Computed values

Formula  Space group  System  Method  Remark  Result
HfZrO4  I41/a  -  GGA-PBEsol  doubtful  mean distance from Zr to its 4 nearest neighbours 2.060 Å
ordered In0.25Al0.75N  P3m1, #156  Si_{Al} (site 1 of 3), substituted fraction x = 1/12  optB86b-vdW  doubtful: it includes the strain energy of another functional's geometry  substitution energy 1.64 eV
NbMoB4  P6/mmm  (11-20) surface, 7.7 Å film  GGA-PBE  -  work function 5.09 eV
PbSe2SnTe  R3m, #160  neutral Pb_{Sn}, 35-atom supercell  r2SCAN meta-GGA  -  density of states within about 0.4 eV of the Fermi level 0.420 states/eV per atom
3R-MoSe2  R3m, #160  nanosheet, number of layers: 4  PBE+D3(BJ)  doubtful  electron affinity 3.95 eV
CuAu-ordered InGaSb2  P-4m2  neutral In vacancy, 32-atom cell, from the pure elements  DFT-LDA  doubtful: it includes the strain energy of another functional's geometry  formation energy 1.84 eV
γ-CsI3Pb  Pnma, #62  (010)-oriented surface, film 4.9 angstroms in thickness  GGA-PBE  -  electron affinity 2.99 eV
Mo4S3Se3Te2  Pm, #6  neutral V_{Te} (site 2 of 2), 24-atom supercell  DFT-LDA  -  calculated gap between filled and empty levels 0.000 eV